[r2SCAN+rVV10] bare W(110) surface, reaction PhSH → S* + C6H5* + H* (in which further bonds part too; PhSH = benzenethiol), 1.13 nm² supercell: C-S distance at the transition state (a bond that the reaction breaks) = 2.11 Å, lower bound on the transition state's imaginary frequency = 402 cm-1
[r2SCAN+rVV10] bare Mo(110) surface, reaction PhSH → S* + C6H5* + H* (in which further bonds part too; PhSH = benzenethiol), 1.12 nm² supercell: C-S distance at the transition state (a bond that the reaction breaks) = 2.11 Å, lower bound on the transition state's imaginary frequency = 418 cm-1